Relaxed structures from a DFT study of RuSi (Pm-3m); in compression along [100]

They can include metastable forms, forms that only their symmetry keeps from distorting, and reference structures, such as a clean host or a free molecule. Many lattices were held, and may come from another functional.

The crystal (RuSi), relaxed in r2SCAN with its compressive strain held at 0.8% and its other strains free:
{"group": "P4/mmm", "cell": {"a": 2.918, "c": 2.89}, "sites": [["Ru", "1a", 0, 0, 0], ["Si", "1d", 0.5, 0.5, 0.5]]}

The crystal (RuSi), relaxed in r2SCAN with its compressive strain held at 2% and its other strains free:
{"group": "P4/mmm", "cell": {"a": 2.926, "c": 2.855}, "sites": [["Ru", "1a", 0, 0, 0], ["Si", "1d", 0.5, 0.5, 0.5]]}

The crystal (RuSi), relaxed in r2SCAN with its compressive strain held at 4% and its other strains free:
{"group": "P4/mmm", "cell": {"a": 2.939, "c": 2.797}, "sites": [["Ru", "1a", 0, 0, 0], ["Si", "1d", 0.5, 0.5, 0.5]]}

The crystal (RuSi), relaxed in r2SCAN with its compressive strain held at 6% and its other strains free:
{"group": "P4/mmm", "cell": {"a": 2.953, "c": 2.738}, "sites": [["Ru", "1a", 0, 0, 0], ["Si", "1d", 0.5, 0.5, 0.5]]}

The crystal (RuSi), relaxed in r2SCAN with its compressive strain held at 8% and its other strains free:
{"group": "P4/mmm", "cell": {"a": 2.968, "c": 2.68}, "sites": [["Ru", "1a", 0, 0, 0], ["Si", "1d", 0.5, 0.5, 0.5]]}

The crystal (RuSi), relaxed in r2SCAN with its compressive strain held at 10% and its other strains free:
{"group": "P4/mmm", "cell": {"a": 2.987, "c": 2.622}, "sites": [["Ru", "1a", 0, 0, 0], ["Si", "1d", 0.5, 0.5, 0.5]]}

The crystal (RuSi), relaxed in r2SCAN with its compressive strain held at 12% and its other strains free:
{"group": "P4/mmm", "cell": {"a": 3.008, "c": 2.564}, "sites": [["Ru", "1a", 0, 0, 0], ["Si", "1d", 0.5, 0.5, 0.5]]}

The crystal (RuSi), relaxed in r2SCAN with its compressive strain held at 14% and its other strains free:
{"group": "P4/mmm", "cell": {"a": 3.034, "c": 2.505}, "sites": [["Ru", "1a", 0, 0, 0], ["Si", "1d", 0.5, 0.5, 0.5]]}

The crystal (RuSi), relaxed in r2SCAN with its compressive strain held at 18% and its other strains free:
{"group": "P4/mmm", "cell": {"a": 3.159, "c": 2.389}, "sites": [["Ru", "1a", 0, 0, 0], ["Si", "1d", 0.5, 0.5, 0.5]]}

The crystal (RuSi), relaxed in r2SCAN with its compressive strain held at 17% and its other strains free:
{"group": "P4/mmm", "cell": {"a": 3.119, "c": 2.418}, "sites": [["Ru", "1a", 0, 0, 0], ["Si", "1d", 0.5, 0.5, 0.5]]}

The crystal (RuSi), relaxed in r2SCAN with its compressive strain held at 16% and its other strains free:
{"group": "P4/mmm", "cell": {"a": 3.086, "c": 2.447}, "sites": [["Ru", "1a", 0, 0, 0], ["Si", "1d", 0.5, 0.5, 0.5]]}

The crystal (RuSi), relaxed in PBEsol with its compressive strain held at 0.8% and its other strains free:
{"group": "P4/mmm", "cell": {"a": 2.916, "c": 2.888}, "sites": [["Ru", "1a", 0, 0, 0], ["Si", "1d", 0.5, 0.5, 0.5]]}

The crystal (RuSi), relaxed in PBEsol with its compressive strain held at 2% and its other strains free:
{"group": "P4/mmm", "cell": {"a": 2.924, "c": 2.853}, "sites": [["Ru", "1a", 0, 0, 0], ["Si", "1d", 0.5, 0.5, 0.5]]}

The crystal (RuSi), relaxed in PBEsol with its compressive strain held at 4% and its other strains free:
{"group": "P4/mmm", "cell": {"a": 2.937, "c": 2.795}, "sites": [["Ru", "1a", 0, 0, 0], ["Si", "1d", 0.5, 0.5, 0.5]]}

The crystal (RuSi), relaxed in PBEsol with its compressive strain held at 6% and its other strains free:
{"group": "P4/mmm", "cell": {"a": 2.951, "c": 2.736}, "sites": [["Ru", "1a", 0, 0, 0], ["Si", "1d", 0.5, 0.5, 0.5]]}

The crystal (RuSi), relaxed in PBEsol with its compressive strain held at 8% and its other strains free:
{"group": "P4/mmm", "cell": {"a": 2.966, "c": 2.678}, "sites": [["Ru", "1a", 0, 0, 0], ["Si", "1d", 0.5, 0.5, 0.5]]}

The crystal (RuSi), relaxed in PBEsol with its compressive strain held at 10% and its other strains free:
{"group": "P4/mmm", "cell": {"a": 2.985, "c": 2.62}, "sites": [["Ru", "1a", 0, 0, 0], ["Si", "1d", 0.5, 0.5, 0.5]]}

The crystal (RuSi), relaxed in PBEsol with its compressive strain held at 12% and its other strains free:
{"group": "P4/mmm", "cell": {"a": 3.006, "c": 2.562}, "sites": [["Ru", "1a", 0, 0, 0], ["Si", "1d", 0.5, 0.5, 0.5]]}

The crystal (RuSi), relaxed in PBEsol with its compressive strain held at 14% and its other strains free:
{"group": "P4/mmm", "cell": {"a": 3.037, "c": 2.503}, "sites": [["Ru", "1a", 0, 0, 0], ["Si", "1d", 0.5, 0.5, 0.5]]}

The crystal (RuSi), relaxed in PBEsol with its compressive strain held at 18% and its other strains free:
{"group": "P4/mmm", "cell": {"a": 3.161, "c": 2.387}, "sites": [["Ru", "1a", 0, 0, 0], ["Si", "1d", 0.5, 0.5, 0.5]]}

The crystal (RuSi), relaxed in PBEsol with its compressive strain held at 16% and its other strains free:
{"group": "P4/mmm", "cell": {"a": 3.091, "c": 2.445}, "sites": [["Ru", "1a", 0, 0, 0], ["Si", "1d", 0.5, 0.5, 0.5]]}

The crystal (RuSi), relaxed in PBEsol with its compressive strain held at 17.5% and its other strains free:
{"group": "P4/mmm", "cell": {"a": 3.139, "c": 2.402}, "sites": [["Ru", "1a", 0, 0, 0], ["Si", "1d", 0.5, 0.5, 0.5]]}

The crystal (RuSi), relaxed in PBEsol with its compressive strain held at 17% and its other strains free:
{"group": "P4/mmm", "cell": {"a": 3.122, "c": 2.416}, "sites": [["Ru", "1a", 0, 0, 0], ["Si", "1d", 0.5, 0.5, 0.5]]}

The crystal (RuSi), relaxed in RPBE with its compressive strain held at 0.8% and its other strains free:
{"group": "P4/mmm", "cell": {"a": 2.953, "c": 2.925}, "sites": [["Ru", "1a", 0, 0, 0], ["Si", "1d", 0.5, 0.5, 0.5]]}

The crystal (RuSi), relaxed in RPBE with its compressive strain held at 2% and its other strains free:
{"group": "P4/mmm", "cell": {"a": 2.961, "c": 2.889}, "sites": [["Ru", "1a", 0, 0, 0], ["Si", "1d", 0.5, 0.5, 0.5]]}

The crystal (RuSi), relaxed in RPBE with its compressive strain held at 4% and its other strains free:
{"group": "P4/mmm", "cell": {"a": 2.974, "c": 2.83}, "sites": [["Ru", "1a", 0, 0, 0], ["Si", "1d", 0.5, 0.5, 0.5]]}

The crystal (RuSi), relaxed in RPBE with its compressive strain held at 6% and its other strains free:
{"group": "P4/mmm", "cell": {"a": 2.988, "c": 2.771}, "sites": [["Ru", "1a", 0, 0, 0], ["Si", "1d", 0.5, 0.5, 0.5]]}

The crystal (RuSi), relaxed in RPBE with its compressive strain held at 8% and its other strains free:
{"group": "P4/mmm", "cell": {"a": 3.003, "c": 2.713}, "sites": [["Ru", "1a", 0, 0, 0], ["Si", "1d", 0.5, 0.5, 0.5]]}

The crystal (RuSi), relaxed in RPBE with its compressive strain held at 10% and its other strains free:
{"group": "P4/mmm", "cell": {"a": 3.021, "c": 2.654}, "sites": [["Ru", "1a", 0, 0, 0], ["Si", "1d", 0.5, 0.5, 0.5]]}

The crystal (RuSi), relaxed in RPBE with its compressive strain held at 12% and its other strains free:
{"group": "P4/mmm", "cell": {"a": 3.043, "c": 2.595}, "sites": [["Ru", "1a", 0, 0, 0], ["Si", "1d", 0.5, 0.5, 0.5]]}

The crystal (RuSi), relaxed in RPBE with its compressive strain held at 14% and its other strains free:
{"group": "P4/mmm", "cell": {"a": 3.074, "c": 2.536}, "sites": [["Ru", "1a", 0, 0, 0], ["Si", "1d", 0.5, 0.5, 0.5]]}

The crystal (RuSi), relaxed in RPBE with its compressive strain held at 18% and its other strains free:
{"group": "P4/mmm", "cell": {"a": 3.202, "c": 2.418}, "sites": [["Ru", "1a", 0, 0, 0], ["Si", "1d", 0.5, 0.5, 0.5]]}

The crystal (RuSi), relaxed in RPBE with its compressive strain held at 17% and its other strains free:
{"group": "P4/mmm", "cell": {"a": 3.163, "c": 2.447}, "sites": [["Ru", "1a", 0, 0, 0], ["Si", "1d", 0.5, 0.5, 0.5]]}

The crystal (RuSi), relaxed in RPBE with its compressive strain held at 16% and its other strains free:
{"group": "P4/mmm", "cell": {"a": 3.13, "c": 2.477}, "sites": [["Ru", "1a", 0, 0, 0], ["Si", "1d", 0.5, 0.5, 0.5]]}
